{"formula": "Sn₂S₃Se", "case": "neutral point defect Se_S (site 1 of 3) in a sheet, 36 atoms per supercell", "xc": "revPBE", "ionization energy [eV]": 6.19}